DFT results

According to r2SCAN, orthorhombic copper aluminum telluride (CuAlTe<sub>2</sub>) (Pmn2<sub>1</sub>) has an energy relative to the ordered I-42d structure of 67.06 meV per atom.
At the AM05 level, cubic Pb<sub>7</sub>SnTe<sub>8</sub> (Fm-3m) shows a mean atomic volume of 33.5 Å³/atom.
According to MS-B86bl, K2Cd2STeSe (Cm) has a hole effective mass m<sub>h</sub>* harmonically averaged over directions of 0.583 m0.
At the r2SCAN level, YTaN2O (C2/m) (remark: doubtful: it includes the strain energy of another functional's geometry) shows a formation energy of -2.15 eV atom⁻¹.
According to PBEsol, orthorhombic AlGaS<sub>3</sub> (Pmm2) (keeping the AlGaSe<sub>3</sub> lattice) has a m<sub>e</sub>* of 0.32 m0.
According to HSE06, rhombohedral magnesium metagermanate (MgGeO<sub>3</sub>) (R32) (remark: doubtful) has a hole effective mass m<sub>h</sub>* harmonically averaged over directions of 2.379 m0.
At the PBEsol level, HfTi2N (Cmmm) shows a mean atomic volume of 14.4 Å³/atom.
At the HSE06 level, monoclinic Cs<sub>2</sub>PbZn<sub>2</sub>S<sub>4</sub> (C2/m) (ε<sub>biax</sub> = -0.8% in the (001) plane) shows a calculated minimum direct band gap of 2.678 eV and a median energy of optical transitions of 6.254 eV.
According to mBEEF, tetragonal NbSiSe (P4/nmm) has a D(E) averaged from about 0.2 eV below to about 0.2 eV above E<sub>F</sub> of 0.378 states/eV per atom.
At the PBEsol level, tetragonal Os<sub>4</sub>FeGa<sub>5</sub> (P4/mmm) ((110)-plane biaxial strain: +1.6%, cell clamped out of plane) shows a calculated E<sub>g</sub> of 0.00 eV.
At the TM level, monoclinic AuSb<sub>3</sub>O<sub>6</sub> (P2/m) shows a mean atomic volume of 14.8 Å³/atom.
At the HSE06 level, trigonal Ga<sub>5</sub>AlAs<sub>4</sub>Sb<sub>2</sub> (P3m1) (ε<sub>biax</sub> = -1.2% in the (0001) plane) shows a calculated minimum direct band gap of 0.487 eV.
At the LDA level, cubic Mn<sub>3</sub>Pt (Pm-3m) (remark: not the ground state; doubtful) shows a formation energy of -0.07 eV atom⁻¹.
At the PBEsol level, triclinic Au<sub>2</sub>CuAlTe<sub>4</sub> (P1) shows a D(E) averaged from about 0.4 eV below to about 0.4 eV above E<sub>F</sub> of 0.512 states/eV per atom and an energy relative to the ordered I-42m structure of 4.426 meV per atom.
According to PBEsol, CoIr2In3 (P-3m1) has a D(E) averaged from about 0.2 eV below to about 0.2 eV above E<sub>F</sub> of 0.474 states/eV per atom, a spin polarisation near the Fermi level of 38.13 %, a maximum spin magnetic moment on a single atom of 0.783 Bohr magnetons, a magnetocrystalline anisotropy energy (positive for an easy axis) of 0.028 meV per atom, a uniaxial magnetocrystalline anisotropy constant K<sub>u</sub> (positive for easy axis) of 0.283 MJ/m³ and an orbital moment of the most magnetic element of 0.042 Bohr magnetons.
According to PBEsol, monoclinic Na<sub>6</sub>AsPS<sub>8</sub> (Pm) (+1% [001] uniaxial strain) has a strain-induced change in total energy of 0.101 meV per atom and a uniaxial normal stress (compression negative) of 0.163 GPa.